Computed values

harmonic transition-state theory on RPBE//rev-vdW-DF2 gives F transfer from adsorbed SiFI to the Mo/Si-terminated tetragonal MoSi2(110) surface to give SiI* and F* (remark: only an estimate, as no saddle converged) a log10 of the forward rate constant in s⁻¹ at 200 °C of 0.4, a log10 of the forward rate constant in s⁻¹ at 300 °C of 2.6, a log10 of the forward rate constant in s⁻¹ at 400 °C of 4.1 and a log10 of the site-normalized backward rate constant in s⁻¹ at unit coverages, 300 °C of 4.9.
harmonic transition-state theory on rev-vdW-DF2 gives the reaction Ir(C2H4)2(acac)* → Ir(C2H4)2* + acac* on Ir(111) precovered with 7.4 Si per nm² (1.61 nm² cell, acac: acetylacetonate) (remark: this method missed its lab check on clean surfaces' barriers; may be too fast, as any rise to the separated fragments isn't counted) a log10 of the forward rate constant in s⁻¹ at 200 °C of 9.5, a log10 of the forward rate constant in s⁻¹ at 300 °C of 10.0, a log10 of the forward rate constant in s⁻¹ at 400 °C of 10.4 and a log10 of the probability of reaction per surface impingement from the gas at 300 °C of 0.0.
harmonic transition-state theory on r2SCAN+rVV10//rev-vdW-DF2 predicts that HCN* → CN* + H* on Rh(100) (remark: the same calculation in rev-vdW-DF2 missed its lab check on barriers) has a log10 of the forward rate constant in s⁻¹ at 200 °C of 8.5, a log10 of the forward rate constant in s⁻¹ at 300 °C of 9.4, a log10 of the forward rate constant in s⁻¹ at 400 °C of 10.0, a log10 of the site-normalized backward rate constant in s⁻¹ at unit coverages, 300 °C of 5.8 and a log10 of the probability of reaction per surface impingement from the gas at 300 °C of 0.0.
harmonic transition-state theory on rev-vdW-DF2 gives the reaction ZrCp2Cl* → ZrCp2* + Cl* on Al-terminated D023-ZrAl3(110) (remark: this method missed its lab check on barriers; the barrier may be far too high, as the path may not begin at the reactant's lowest pose) a log10 of the forward rate constant in s⁻¹ at 200 °C of 4.0, a log10 of the forward rate constant in s⁻¹ at 300 °C of 5.5, a log10 of the forward rate constant in s⁻¹ at 400 °C of 6.5 and a log10 of the site-normalized backward rate constant in s⁻¹ at unit coverages, 300 °C of 5.7.
harmonic transition-state theory on optB88-vdW//rev-vdW-DF2 gives the reaction Me-amd* → CH3NC(CH3)NCH2* + H* on Ru(10-15) precovered with 23.6 B per nm² (1.35 nm² cell, Me-amd: N,N'-dimethylacetamidinate) (remark: the same calculation in rev-vdW-DF2 missed its lab check on clean surfaces' barriers; the surface itself rearranges; the layer rearranges into a higher form than its reference, and a lower one may exist; the barrier may be far too high, as the path may not begin at the reactant's lowest pose; the search may have missed a lower arrangement of the layer; the barrier may be too low, as DFT didn't follow the whole path) a log10 of the forward rate constant in s⁻¹ at 200 °C of -2.0, a log10 of the forward rate constant in s⁻¹ at 300 °C of 0.5 and a log10 of the forward rate constant in s⁻¹ at 400 °C of 2.3.
harmonic transition-state theory on optB88-vdW//rev-vdW-DF2 predicts that SiH3CH3* → SiH2CH3* + H*, Ni/Si-terminated NiSi(111), 1.9 Me-amd nm⁻² precoverage (1.54 nm² cell, Me-amd: N,N'-dimethylacetamidinate) (remark: the same calculation in rev-vdW-DF2 missed its lab check on clean surfaces' barriers; the search may have missed a lower arrangement of the layer) has a log10 of the forward rate constant in s⁻¹ at 200 °C of 6.7, a log10 of the forward rate constant in s⁻¹ at 300 °C of 7.5, a log10 of the forward rate constant in s⁻¹ at 400 °C of 8.1 and a common logarithm of the reaction probability per surface collision from the gas phase at 300 °C, layer blocking not included of -3.5.
harmonic transition-state theory on r2SCAN+rVV10//rev-vdW-DF2 gives the reaction Al(CH3CH(CH2)CH3)(hfac)* → Al(CH3CH(CH2)CH3)* + hfac* on Al/Cu-terminated η2-CuAl(001) (axes b < c < a) (hfac: hexafluoroacetylacetonate) (remark: the same calculation in rev-vdW-DF2 missed its lab check on barriers; a lower path, on which other bonds change too, may exist; further bonds break past the saddle) a log10 of the forward rate constant in s⁻¹ at 200 °C of -8.1, a log10 of the forward rate constant in s⁻¹ at 300 °C of -4.2, a log10 of the forward rate constant in s⁻¹ at 400 °C of -1.5 and a log10 of the site-normalized backward rate constant in s⁻¹ at unit coverages, 300 °C of 8.7.
harmonic transition-state theory on optB88-vdW//rev-vdW-DF2 gives the decomposition of surface-bound CH3CH2I to surface-bound C2H5 and I on Mo(110) with 10.7 coadsorbed CO per nm² (1.12 nm² of surface per periodic cell) (remark: the same calculation in rev-vdW-DF2 missed its lab check on clean surfaces' barriers) a log10 of the forward rate constant in s⁻¹ at 200 °C of 3.1, a log10 of the forward rate constant in s⁻¹ at 300 °C of 4.9, a log10 of the forward rate constant in s⁻¹ at 400 °C of 6.1, a log10 of the site-normalized backward rate constant in s⁻¹ at unit coverages, 300 °C of 0.4 and a common logarithm of the reaction probability per surface collision from the gas phase at 300 °C, layer blocking not included of -9.6.
harmonic transition-state theory on optB88-vdW//rev-vdW-DF2 gives SiFI* → SiI* + F* on Co/Si-terminated CoSi2(110) (remark: the same calculation in rev-vdW-DF2 missed its lab check on barriers) a log10 of the forward rate constant in s⁻¹ at 200 °C of 3.9, a log10 of the forward rate constant in s⁻¹ at 300 °C of 5.4, a log10 of the forward rate constant in s⁻¹ at 400 °C of 6.5 and a log10 of the site-normalized backward rate constant in s⁻¹ at unit coverages, 300 °C of 5.2.
harmonic transition-state theory on rev-vdW-DF2 predicts that the reaction AlH(CH3)2* → Al(CH3)2* + H* on Al-terminated RuAl(100) precovered with 1.9 tmm per nm² (1.07 nm² cell, tmm: trimethylenemethane) (remark: this method missed its lab check on clean surfaces' barriers) has a log10 of the forward rate constant in s⁻¹ at 200 °C of -1.1, a log10 of the forward rate constant in s⁻¹ at 300 °C of 1.5, a log10 of the forward rate constant in s⁻¹ at 400 °C of 3.3, a log10 of the site-normalized backward rate constant in s⁻¹ at unit coverages, 300 °C of 8.0 and a common logarithm of the reaction probability per surface collision from the gas phase at 300 °C, layer blocking not included of -0.6.
harmonic transition-state theory on rev-vdW-DF2 gives the reaction Co(Me-amd)2* → Co(CH3NC(CH3)NCH2)(Me-amd)* + H* on Co/Si-terminated CoSi(100) precovered with 2.6 Me-amd per nm² (1.56 nm² cell, Me-amd: N,N'-dimethylacetamidinate) (remark: this method missed its lab check on clean surfaces' barriers; the surface itself rearranges; the layer rearranges into a higher form than its reference, and a lower one may exist; may be too fast, as any rise to the separated fragments isn't counted) a log10 of the forward rate constant in s⁻¹ at 200 °C of 9.3, a log10 of the forward rate constant in s⁻¹ at 300 °C of 10.2 and a log10 of the forward rate constant in s⁻¹ at 400 °C of 10.9.
harmonic transition-state theory on optB88-vdW//rev-vdW-DF2 predicts that the bond-breaking step CH3NCH* → CH3N* + CH* on the Al/Cu-terminated (101) slab of θ-CuAl2 (remark: the same calculation in rev-vdW-DF2 missed its lab check on barriers; a lower path, on which other bonds change too, may exist) has a log10 of the forward rate constant in s⁻¹ at 200 °C of -3.4, a log10 of the forward rate constant in s⁻¹ at 300 °C of -0.6 and a log10 of the forward rate constant in s⁻¹ at 400 °C of 1.5.
harmonic transition-state theory on RPBE//rev-vdW-DF2 predicts that cyclo[CH(SiI3)CHCHCHCH](ads) → Cp(ads) + SiI3(ads) on C54-TiSi2(131) with Si/Ti termination (a < b < c setting) (remark: it probably has a faster way to split) has a log10 of the forward rate constant in s⁻¹ at 200 °C of 12.6, a log10 of the forward rate constant in s⁻¹ at 300 °C of 12.7, a log10 of the forward rate constant in s⁻¹ at 400 °C of 12.8, a log10 of the site-normalized backward rate constant in s⁻¹ at unit coverages, 300 °C of -7.9 and a log10 of the probability of reaction per surface impingement from the gas at 300 °C of -2.5.
harmonic transition-state theory on rev-vdW-DF2 gives HF* dissociation to F* + H* on F-precovered (16.3 nm⁻²) Si-terminated NbSi2(10-12) (1.53 nm² of surface per periodic cell) (remark: this method missed its lab check on clean surfaces' barriers; the surface itself rearranges; the layer has a lower arrangement that the search missed; the barrier may be too high, as the path starts above the reactants' lowest state; the layer rearranges into a higher form than its reference, and a lower one may exist; may include a further rebuilding of the surface) a log10 of the forward rate constant in s⁻¹ at 200 °C of 0.3, a log10 of the forward rate constant in s⁻¹ at 300 °C of 2.2 and a log10 of the forward rate constant in s⁻¹ at 400 °C of 3.6.
harmonic transition-state theory on RPBE//rev-vdW-DF2 gives the reaction Al(acac)I2* → AlI2* + acac* on Al-terminated NiAl(100) (acac: acetylacetonate) (remark: a lower path, on which other bonds change too, may exist; only an estimate, as no saddle converged) a log10 of the forward rate constant in s⁻¹ at 200 °C of 3.4, a log10 of the forward rate constant in s⁻¹ at 300 °C of 5.1, a log10 of the forward rate constant in s⁻¹ at 400 °C of 6.3 and a log10 of the probability of reaction per surface impingement from the gas at 300 °C of -0.1.
harmonic transition-state theory on rev-vdW-DF2 gives the reaction Ta((CH3)3CN)(N(CH3)2)2(NH)* → Ta((CH3)3CN)(N(CH3)2)(NH)* + N(CH3)2* on N-terminated ε-TaN(10-11) (remark: this method missed its lab check on barriers) a log10 of the forward rate constant in s⁻¹ at 200 °C of 7.5, a log10 of the forward rate constant in s⁻¹ at 300 °C of 8.2, a log10 of the forward rate constant in s⁻¹ at 400 °C of 8.8 and a log10 of the site-normalized backward rate constant in s⁻¹ at unit coverages, 300 °C of -4.3.
harmonic transition-state theory on RPBE//rev-vdW-DF2 gives the dissociation of adsorbed SiBr3CH3 into adsorbed SiBr3 and CH3 on Si-terminated ZrSi2(021) (lattice parameters c < a < b) (remark: only an estimate, as no saddle converged; further bonds break past the saddle; the reactant is unbound in this method, so this means little) a log10 of the forward rate constant in s⁻¹ at 200 °C of -5.7, a log10 of the forward rate constant in s⁻¹ at 300 °C of -2.5 and a log10 of the forward rate constant in s⁻¹ at 400 °C of -0.3.
harmonic transition-state theory on rev-vdW-DF2 predicts that the decomposition of SiCl4* to SiCl3* + Cl* over silicon-terminated TaSi2(10-12) with preadsorbed tantalum (17.7 atoms/nm²) (1.53 nm² of surface per periodic cell) (remark: this method missed its lab check on clean surfaces' barriers; the surface itself rearranges; an adsorbed state may be short-lived; it may split as it lands; the layer has a lower arrangement that the search missed; the path may rise further; only an estimate, as no saddle converged; may be too fast, as any rise to the separated fragments isn't counted; further bonds break past the saddle) has a log10 of the forward rate constant in s⁻¹ at 200 °C of 12.4, a log10 of the forward rate constant in s⁻¹ at 300 °C of 12.5 and a log10 of the forward rate constant in s⁻¹ at 400 °C of 12.5.
harmonic transition-state theory on RPBE//rev-vdW-DF2 gives the reaction Ti(CH3)2Cp2* → Ti(CH3)2(Cp)* + (Cp)* on Si/Ti-terminated Ti5Si3(0001) (remark: the program warned about an electronic state; the path may rise further; only an estimate, as no saddle converged) a log10 of the forward rate constant in s⁻¹ at 200 °C of 8.4, a log10 of the forward rate constant in s⁻¹ at 300 °C of 9.2, a log10 of the forward rate constant in s⁻¹ at 400 °C of 9.7, a log10 of the site-normalized backward rate constant in s⁻¹ at unit coverages, 300 °C of -4.5 and a log10 of the probability of reaction per surface impingement from the gas at 300 °C of -7.7.
harmonic transition-state theory on optB88-vdW//rev-vdW-DF2 gives WOCl4* → WCl4* + O* on Si-terminated tetragonal WSi2(112) with 14.5 preadsorbed Si atoms/nm² (1.24 nm² of surface per periodic cell) (remark: the same calculation in rev-vdW-DF2 missed its lab check on clean surfaces' barriers; the surface itself rearranges; the layer rearranges into a lower form than its reference; the barrier may be too high, as the path starts above the reactants' lowest state; the saddle has no imaginary mode on a rigid slab; the search may have missed a lower arrangement of the layer; further bonds break past the saddle) a log10 of the forward rate constant in s⁻¹ at 200 °C of 6.8, a log10 of the forward rate constant in s⁻¹ at 300 °C of 7.9 and a log10 of the forward rate constant in s⁻¹ at 400 °C of 8.7.